Ca2Cu2Ga (C2/c), (010) surface, 11.1 Å film / optB88-vdW (remark: doubtful: it includes the strain energy of another functional's geometry) / specific surface energy: 1.2 J/m^2
intermetallic Co3Ni4Al7 (P4mm), Fe_Al center (site 1 of 7), doped with 14.3% iron / LAK (remark: doubtful: the cells may be in different spin or electronic states, so their differences needn't come from the stated change) / density of states within about 0.4 eV of the Fermi energy: 0.507 states/eV per atom / net spin magnetisation per cell: 6.369 μ_B
BaZrO3 (I4/mcm), Bi substituting for Zr, 1 in 8 / r2SCAN+rVV10 / substitutional energy: 8.8 eV
Rh3Cu3Ni2 (Amm2) / PBEsol / volume: 12 Å³/atom
intermetallic SrIrZn2 (R-3m), (11-20) face, 4.3 Å thick film / PET-OMAD-S (machine-learned potential) / specific surface energy: 1.0 J/m^2
MgAl2GeO6 (C2/c) / PBEsol / volume: 11 Å³/atom
intermetallic Pd3Hg4 (Immm) / r2SCAN / volume: 19 Å³/atom
La2Te5 (lanthanum telluride) (P2_1/m), Cl_Te center (site 5 of 5), substitution level 1/20 / rVV10 (remark: doubtful: it relaxed to a cell whose proportions differ from the given one's by over 8%) / substitutional energy: -0.6 eV